At the PBE level, CoPd in P-6m2 shows a DOS within ~0.2 eV of EF of 1.071 states/eV per atom, a mean Fermi speed of 3.222 10⁵ m/s, a degree of spin polarisation around EF of -74.91 % and a largest on-site spin moment of 1.920 μ_B. In the lab, CoPd (phase not stated) shows an ordered moment of 1.97 μB (for Co, neutron diffraction).

According to HSE06@PBE, NaLiNb2O6 in R3 has a theoretical band gap of 5.07 eV.